First-principles data

Crystal  Case  Functional  Remark  Result
a free-standing (110) film of 6 cation layers cut from tetragonal (P42/nmc) HfO2  indexed on a 3.6 × 3.6 × 5.2 Å cell, with 2 × (O added as a peroxide) on each face per 26 Å² cell  HSE06 on r2SCAN+rVV10 geometries  not checked against measurements  surface energy (mean of both faces, relative to the crystal and free O2 at 0 K) 2.0 J/m²; energy relative to the bulk monoclinic (P21/c) phase and free O2 at 0 K 699.2 meV per cation; energy of the crystal that it was cut from relative to the bulk monoclinic (P21/c) phase 154.7 meV per cation; magnitude of the difference between its faces' vacuum levels 0.01 eV
a free-standing (100) film of 6 cation layers cut from antipolar orthorhombic (Pbca) ZrO2  indexed on a 10.1 × 5.3 × 5.1 Å cell, with 3 H2O taken up on each face per 27 Å² cell  r2SCAN on r2SCAN+rVV10 geometries  the same calculation in r2SCAN+rVV10 missed its lab check  surface energy (mean of both faces, relative to the crystal and free H2O at 0 K) -0.5 J/m²; energy change from the bare film (per H2O taken up, negative if favorable) -1.316 eV
unsupported 5-cation-layer Hf$_{0.5}$Zr$_{0.5}$O$_{2}$ ($\bar{1}$11) slab cleaved from the monoclinic P21/c phase  layered Hf/Zr ordering, 1 adsorbed H$_{2}$O per face, 44 Å² surface cell  LDA on r2SCAN+rVV10 geometries  the same calculation in r2SCAN+rVV10 missed its lab check  surface energy (mean of both faces, relative to the crystal and free H2O at 0 K) 0.7 J/m²; energy change from the bare film (per H2O taken up, negative if favorable) -1.818 eV